{"formula": "CuGaY₄", "sg": "C2/c, no. 15", "xc": "DFT (r2SCAN)", "per-atom electron population of the occupied Ga(4p) states": 2.6, "occupied Ga 4p band center relative to the Fermi level [eV]": -1.52}
{"formula": "CuPd₆Zn₃", "sg": "P2₁/m, no. 11", "xc": "DFT (r2SCAN)", "per-atom electron population of the occupied Pd(4d) states": 9.5, "occupied Pd 4d band center relative to the Fermi level [eV]": -2.79, "per-atom electron population of the occupied Cu(3d) states": 9.8, "occupied Cu 3d band center relative to the Fermi level [eV]": -2.02, "per-atom electron population of the occupied Zn(3d) states": 10, "occupied Zn 3d band center relative to the Fermi level [eV]": -7.21}
{"formula": "C₁₀H₆Cu₃N₁₆O₄", "sg": "P2₁/c, no. 14", "xc": "r2SCAN+rVV10", "per-atom electron population of the occupied N(2p) states": 3.2, "mean energy of the filled nitrogen 2p states measured from the valence band edge [eV]": -5.25, "per-atom electron population of the occupied H(1s) states": 0.6, "mean energy of the filled hydrogen 1s states measured from the valence band edge [eV]": -6.77}
{"formula": "GePd₃", "sg": "Cmcm, no. 63", "xc": "DFT (r2SCAN)", "per-atom electron population of the occupied Pd(4d) states": 9.3, "occupied Pd 4d band center relative to the Fermi level [eV]": -2.96, "per-atom electron population of the occupied Ge(4s) states": 1.4, "occupied Ge 4s band center relative to the Fermi level [eV]": -9.59, "per-atom electron population of the occupied Ge(4p) states": 2.6, "occupied Ge 4p band center relative to the Fermi level [eV]": -4.59}
{"formula": "BaO₂Pt", "sg": "Cmcm, no. 63", "xc": "DFT (r2SCAN)", "per-atom electron population of the occupied Ba(5p) states": 5.9, "mean energy of the filled barium 5p states measured from the valence band edge [eV]": -13.17, "per-atom electron population of the occupied Pt(5d) states": 8.4, "mean energy of the filled platinum 5d states measured from the valence band edge [eV]": -3.48, "per-atom electron population of the occupied O(2p) states": 5.0, "mean energy of the filled oxygen 2p states measured from the valence band edge [eV]": -4.50}
{"formula": "Ga₃PdPt₂Sc₃", "sg": "P-62m, no. 189", "xc": "DFT (r2SCAN)", "per-atom electron population of the occupied Ga(4s) states": 1.2, "occupied Ga 4s band center relative to the Fermi level [eV]": -6.64, "per-atom electron population of the occupied Ga(4p) states": 2.4, "occupied Ga 4p band center relative to the Fermi level [eV]": -2.81}
{"formula": "HfNi₂Sb₂Zn", "sg": "I-42d, no. 122", "xc": "DFT (r2SCAN)", "per-atom electron population of the occupied Sb(5s) states": 1.6, "occupied Sb 5s band center relative to the Fermi level [eV]": -10.58, "per-atom electron population of the occupied Sb(5p) states": 3.9, "occupied Sb 5p band center relative to the Fermi level [eV]": -4.14}
{"formula": "KScSe₅U", "sg": "Cmcm, no. 63", "xc": "r2SCAN+rVV10", "per-atom electron population of the occupied Se(4p) states": 4.5, "mean energy of the filled selenium 4p states measured from the valence band edge [eV]": -2.66}